Computed values

We ran GGA-PBEsol on Ni2AuZn (space group #123) (at 7.5 GPa) and found that its mean density of states in a window of roughly ±0.2 eV centred on E_F is 0.944 states/eV per atom, its mean carrier speed at the Fermi energy is 2.757 10⁵ m/s, its electron spin polarization in an energy window around E_F is -37.57 % and its maximum local spin moment is 0.230 Bohr magnetons.
When Pb3SiC (space group #46) is calculated with TPSS, the mean density of states in a window of roughly ±0.2 eV centred on E_F is 0.304 states/eV per atom.
We ran GGA-PBEsol on SrCuSe2 (space group #63) and found that its V/N is 25 Å³ per atom.
We ran PET-OMAD-S (machine-learned potential) on HgZn5S5Se (space group #156) and found that its shear modulus (VRH average) is 28.35 GPa, its E_VRH is 74.92 GPa, its elastic stiffness constant C11 is 106.7 GPa, its elastic stiffness constant C12 is 52.43 GPa, its elastic stiffness constant C13 is 44.18 GPa and its elastic stiffness constant C33 is 135.1 GPa.
We ran GGA-PBEsol on In4BiAs2Sb (space group C222) (C222 order) and found that its E − E(P-4m2 ordering) is 0.414 meV per atom.
When Pd2Au3In2 (space group #12) is calculated with r²SCAN, the minimum optical phonon frequency ω_min at the Γ point (imaginary modes negative) is 52.28 cm⁻¹.
We ran GGA-PBEsol on yttrium(III) selenide (Y2Se3) (space group #164) (+1.5% shear strain between [1-100] and [0001]) (remark: doubtful) and found that its conduction-band effective mass is 0.37 m₀.
When NbW3C4 (space group #42) is calculated with rMS-RPBEl, the calculated VBM–CBM gap is 0.0 eV.
We ran rVV10 on C8H10N2O6 (space group #1) (+1.2% uniaxial strain along [100]) (remark: doubtful) and found that its conduction-band effective mass is 4.87 m₀.
We ran HSE06 on Nb8Co4SnSb3 (space group Cm) (-2.4% biaxial strain in the (100) plane) and found that its calculated VBM–CBM gap is 0.0 eV.
We ran r²SCAN on Sc4Sb3Se (space group #65) (+1% biaxial strain in the (001) plane) and found that its V/N is 25 Å³ per atom.
We ran r²SCAN+rVV10 on TiSn2NbSe8 (space group #156) and found that its mean density of states in a window of roughly ±0.4 eV centred on E_F is 0.283 states/eV per atom.